1. 4-atom rhodium nucleus on clean TiN(111) (Ti-terminated), minimum-energy configuration found, non-reacted with the surface: r2SCAN+rVV10 (remark: this method missed its lab check; a larger cell may hold a lower, longer shape; the program warned about an electronic state; the slab's magnetism may be an artefact) island binding energy per atom with respect to well-separated adatoms (> 0 if bound) 0.21 eV, ΔE for detaching one adatom to infinite separation on the surface 0.34 eV
2. a 2-atom Rh cluster on α-cristobalite SiO2(101) with 4.9 F per nm², lowest form found, unreacted with the surface: rev-vdW-DF2 (remark: the same calculation in r2SCAN+rVV10 missed its lab check; an atom lies within the surface; rests on an intact structure that is metastable against reacting with the surface; the flat form isn't level) island binding energy per atom with respect to well-separated adatoms (> 0 if bound) 0.89 eV, ΔE for detaching one adatom to infinite separation on the surface 1.78 eV
3. a 2-atom Ti cluster on Si(111), with one H on each top Si atom, lowest form found, including any reaction with the surface: r2SCAN+rVV10 (remark: this method missed its lab check; it reacts with the surface, and a lower structure may well be missing) island binding energy per atom with respect to well-separated adatoms (> 0 if bound) 1.05 eV, formation energy per metal atom (reference: bulk metal) 1.39 eV, per-atom atomization energy of the supported cluster, to free atoms and the bare surface 3.49 eV
4. a 3-atom Sn cluster on bare θ-TaN(0001), ending in Ta, lowest form found, unreacted with the surface: GGA-PBEsol (remark: the same calculation in r2SCAN+rVV10 missed its lab check) island binding energy per atom with respect to well-separated adatoms (> 0 if bound) 0.25 eV, ΔE for detaching one adatom to infinite separation on the surface 0.38 eV